DFT results

Formula & Symmetry & Case & Method & Remark & Result \\
\hline
rhombohedral elemental bismuth & #166 & dilute Ag solute & r2SCAN+rVV10 & it replaces Bi & solution energy relative to the elemental solute 1.19 eV; dissolution enthalpy under solute-saturated conditions 1.19 eV; volume change ΔV -21.2 Å³ per solute atom \\
tetragonal intermetallic HoFe₄Al₈(110) surface & #139 & half a layer of Fe termination above 2 Al & r2SCAN & - & vertical relaxation of surface iron (negative towards the centre of the slab) -0.15 Å \\
tetragonal silver magnesium gallium telluride (AgMg₂GaTe₄) & #121 & H interstitial (Hᵢ), under the most favorable growth conditions for the defect & r2SCAN+rVV10 with HSE06 band edges & - & E_form (E_F at midgap) 1.86 eV \\
RbLiBr2 & Cmcm & (130) surface, ending in Li over Rb, from the bulk band edges & r2SCAN+rVV10 & - & E_vac − E_CBM 1.15 eV \\
ZnPt(CN)4 & P42/mcm & (102) surface, ending in N (out of CN) over C (out of CN) and CN & r2SCAN & - & surface energy σ 0.36 J m-2 \\
4H-carborundum & - & Cu interstitial (Cuᵢ), under the most favorable growth conditions for the defect & r2SCAN with HSE06 band edges & - & E_f(q = 0, E_F = E_VBM) 6.33 eV; E_f(q = -1, E_F = E_VBM) 10.18 eV \\
Y₃Al₅O₁₂ garnet & - & Y self-interstitial (Yᵢ) & r2SCAN with HSE06 band edges & - & N_unpaired (q = +3) 0.00; N_unpaired (q = +2) 1; N_unpaired (q = +1) 0.00; N_unpaired (q = 0) 1 \\
Sc₂S₂.₂₅Se₀.₇₅ & #70 & random alloy & r2SCAN & - & average Sc–S bond length 2.59 Å; average Sc–Se bond length 2.68 Å \\
monoclinic Sr₂P₂S₆(011) surface & #14 & SrS termination above 2 S, from the bulk band edges & r2SCAN & - & ionization potential 5.73 eV \\
alpha-aluminum(III) oxide & - & pair made of a Ti-on-Al substitution and a Si-on-Al substitution (TiAl–SiAl) & r2SCAN & some electrons of Si_Al(-3) may be the host's own & association energy (positive means attraction) for Si_{Al}′′′ + Ti_{Al}′ → (Si_{Al}-Ti_{Al})′′′′ 0.10 eV \\
magnesium aluminium oxide spinel & - & vanadium-on-Mg substitution & HSE06 & - & zero-phonon transition energy for hole capture by the q = 0 defect 5.03 eV; Franck–Condon relaxation energy on hole trapping by the 0 charge state 1.33 eV; mean phonon energy ħω for hole capture at q = 0 86 meV; lower bound on the Huang–Rhys factor S for hole capture in charge state 0 15.5; classical barrier for nonradiative hole capture in charge state 0 2.58 eV; emission peak energy for radiative hole capture in charge state 0 3.71 eV \\
ScAlTeO6 & P-31c & Al vacancy & r2SCAN with HSE06 band edges & further charges may be stable & double donor level (+2/+1) above E_v 1.13 eV; double donor level (+2/+1) below E_c 4.16 eV; transition level (+1/−1) above E_v 1.43 eV; transition level (+1/−1) below E_c 3.86 eV; triple acceptor level (−2/−3) above E_v 2.03 eV; triple acceptor level (−2/−3) below E_c 3.26 eV \\